Simulation summary

HISS predicts that an Al dangling bond (backed by three N) with Ge in place of the Al near the interface of Si3N4 on the polar faces of Al0.25Ga0.75N (0.7 Å into the Al0.25Ga0.75N from interface 1, the metal face, (0001), of Al0.25Ga0.75N against Si3N4) (remark: one site in one model; a hybrid's energy for a metal is a doubtful reference; not checked against measurements) has a passivation reaction energy (negative if exothermic) exchanging atoms with Ge and fcc Al (Fermi level at mid-gap of Al0.25Ga0.75N) of 2.79 eV.